| Compound | Symmetry | Functional | Unit cell dimension a [Å] | Unit-cell edge length b [Å] | Unit-cell edge length c [Å] |
|---|---|---|---|---|---|
| SnCaAs₂O₈ | C2/m | HSE | 8.247 | 5.532 | 7.262 |